HSE06 at r2SCAN's lattice predicts that a complex of a vacant B site and a C atom occupying a B lattice site (Va_B–C_B) in BN (F-43m) (Cs geometry, charge q = +1) has an average C–N bond length over 3 bonds to the defect C of 1.490 Å.